H-terminated Si(111) (one H per surface Si atom), etch step (*Si)Si(OH)3 + H2O(g) + NH3(g) → *SiH + NH3(g) + Si(OH)4(g) (H2O breaking the last Si-Si back bond, with NH3 as the proton's relay; once the site has reacted with 2 H2O), 1.15 nm² surface cell / transition-state theory on HSE06-D3(BJ)//r2SCAN+rVV10 with a CCSD(T) cluster correction (remark: r2SCAN+rVV10 missed its lab check on barriers; a higher saddle may lie on the way) / log10 k (k in s⁻¹, reaction from the adsorbed state, 25 °C): -5.8 / log10 k (k in s⁻¹, reaction from the adsorbed state, 250 °C): 1.2 / log10 k (k in s⁻¹, reaction from the adsorbed state, 600 °C): 4.9
SiMe(NMe2)3 adsorbed on α-cristobalite SiO2(101) with 4.9 single silanols per nm², coverage 0.61 per nm², intact / r2SCAN+rVV10 / adsorbate charge state from Bader charge analysis (net charge, electron gain negative): 0.12 e / change in vacuum level on adsorption: -0.54 eV
a-In-Ga-O (cation ratio In:Ga = 2:1), O atom (bonded to 1 In and 2 Ga; to 2 In and 2 Ga without the defect; 3.18 Å from the defect) at interstitial H (charge +1; as a hydroxyl; nearest metals In at 2.5 Å, In at 2.6 Å, Ga at 2.6 Å, In at 2.6 Å and In at 2.7 Å) / HSE06 on r2SCAN geometries (remark: such values missed their lab check; a learned potential made the glass; the sign means little, as η is near 1) / C_Q(¹⁷O): -3.33 MHz
amorphous In-Ga-Zn-O (In:Ga:Zn = 1:3:2), Zn atom (neighbours O at 1.92, 1.97 and 2.31 Å; H at 1.57 Å; nearest metal Zn at 2.93 Å; 1.57 Å from the defect) at an O vacancy holding one H (charge -1; as H on metal; the missing O was bonded to 1 In, 1 Ga and 1 Zn; nearest metals Zn at 1.8 Å, In at 2.3 Å, Ga at 2.8 Å, Zn at 3.2 Å and Ga at 3.5 Å) / DFT-r2SCAN (remark: not checked against measurements; a learned potential made the glass; metals trap two of the electrons, and in HSE06 such forms are almost never as stable as charge +1; includes a lasting rearrangement of the glass; without the cell's charged background, about 0.2 eV higher per unit of positive charge; with the core hole its sign may differ) / Zn 1s BE shift (initial state only) vs. mean Zn BE of the defect-free film: 0.68 eV / initial-state Zn 1s core-level shift (CLS) from the same atom's binding energy in the pristine structure: 0.88 eV
solid CaF$_{2}$ in Fm-3m, etch reaction CaF2(s) + HCl(g) → CaFCl(g) + HF(g) / HSE06-D3(BJ)//r2SCAN+rVV10 (remark: only r2SCAN+rVV10 has a lab check's verdict) / ΔE$_{rxn}$ per atom removed (overall reaction): 4.24 eV
dissociation step *CH$_{3}$NH$_{2}$ → *CH$_{3}$ + *NH$_{2}$ on the (111) facet of Rh / optB88-vdW//rev-vdW-DF2 (remark: not checked against measurements) / reaction energy E$_{rxn}$, non-interacting separate adsorbates: 0.27 eV
rutile O$_{2}$Sn, Ru interstitial / G0W0@r2SCAN + r2SCAN relaxation energies (remark: a lower state may be missing; less sure for a partly filled d or f shell; an unsure finite-size correction; the host's gap may be too narrow; a doubtful quasiparticle; not converged with the cell's size; not checked against measurements) / transition level ε(+3/+2) measured from the VBM: 2.09 eV
gas-phase reaction BH2(NEt2) → BH(NEt2) + H / a collision-limit estimate on r2SCAN-D4//PBE0-D3(BJ) (remark: not checked against measurements) / upper bound on log10(k∞/s⁻¹) at 200 °C: -29.4 / upper bound on log10(k∞/s⁻¹) at 300 °C: -21.2 / upper bound on log10(k∞/s⁻¹) at 400 °C: -15.5
CHCHO(ads) → C$_{2}$H$_{2}$(ads) + O(ads) on the Ni(111) surface / RPBE//rev-vdW-DF2 (remark: not checked against measurements) / reaction energy E$_{rxn}$, non-interacting separate adsorbates: -0.51 eV
reaction Ru(C6H6)(chd)* → Ru(cyclo[CCHCHCHCHCH])(chd)* + H* on Ru(0001) precovered with 3.8 NH per nm², 1.59 nm² cell, chd: 1,3-cyclohexadiene / optB88-vdW//rev-vdW-DF2 (remark: the same calculation in rev-vdW-DF2 missed its lab check on clean surfaces' barriers) / forward activation barrier from the adsorbed reactant: 0.75 eV / ΔΔE_TS (covered − clean, each vs. gas phase): 0.67 eV
solid Al2(C8H5F3NO)2(OtBu)4 (C8H5F3NO has SMILES [O-]C(=Cc1ccccn1)C(F)(F)F), molecular solid, P21/c, 4 f.u. per primitive cell / r2SCAN-D4//rev-vdW-DF2 (remark: the same calculation in rev-vdW-DF2 missed its lab check on differences between like compounds) / static sublimation energy without vibrational contributions: 149.2 kJ mol⁻¹ / molar enthalpy of sublimation at T = 298 K, taken as the electronic sublimation energy minus 2RT: 144.3 kJ mol⁻¹ / ΔE$_{disp}$ (D4 part of the static sublimation energy): 104.2 kJ mol⁻¹
Cu in #225, Nb replacing Cu at the coherent twin interface with (111) twin plane / DFT-r2SCAN / Q$_{Bader}$(Nb), site nearest the fault plane: 1.11 e / nearest-neighbour distance of Nb at the site closest to the fault plane: 2.587 Å / Bader charge of Nb far from the fault: 1.10 e / shortest bond length of Nb in the bulk-like region away from the fault: 2.587 Å / defect relaxation volume away from the fault, in the bulk-like region: 8.2 Å3
a-SiCN:H with 21 at.% H (modeled as Si$_{46}$N$_{32}$C$_{26}$H$_{28}$), reaction Si-N + H2O → Si-OH + H-N of one molecule with one Si-N bond, at one 1.79 Å bond picked as typical, with the attacked Si bonded to 3 N and 1 C, and the leaving N to 3 Si at angles of 116° and 120° to the bond, at the transition state / r2SCAN+rVV10 (remark: the glass is a bond-switching model; the attacked bond doesn't fully break; a higher saddle may lie on the way) / imaginary frequency ν‡ with the rest of the glass network frozen: 777 cm⁻¹ / distance between the attacked Si and the leaving N: 2.05 Å / distance between the attacked Si and the O of the molecule: 1.88 Å / distance between the O of the molecule and the transferred H: 1.21 Å / d(N_leaving–H_transferred): 1.25 Å
AlRu in #221, freestanding (110) thin film (t = 0.63 nm), 3-layer slab at 300 K, current in the [001] direction / PBEsol + non-self-consistent spin-orbit coupling on rescaled r2SCAN geometries (remark: not checked against measurements) / ballistic conductance per unit width: 8.51 G₀/nm / Sharvin conductance per unit area: 1.04 ×10¹⁵ S/m² / ballistic conductance per unit area relative to bulk: 0.825 / fraction of bulk conductivity at the same constant scattering time: 0.542
4H-polytype SiC, (000-1) surface with bilayer steps, remaining dangling bonds terminated by H, reaction NH2* → NH* + H* (decomposition of an adsorbed fragment; the group's H moves to a surface Si atom that is two bonds from its site) at two neighbouring atoms of a step's edge (Si-NH2 and bare Si), 2.62 nm² surface cell / r2SCAN+rVV10 / change in activation barrier due to zero-point energy: -0.17 eV / difference in zero-point energy between products and reactants (products minus reactants): -0.12 eV
a free-standing (001) film of 6 cation layers cut from tetragonal (P42/nmc) ZrO2, indexed on a 3.6 × 3.6 × 5.2 Å cell, with 3 H2O taken up on each face per 26 Å² cell / one-shot HSE06 on r2SCAN+rVV10 orbitals and geometries (remark: the same calculation in r2SCAN+rVV10 missed its lab check; the film left that phase as it relaxed, and what it became depends on the search) / mean H$_{2}$O uptake energy per molecule, relative to the adsorbate-free film (negative if downhill): -0.912 eV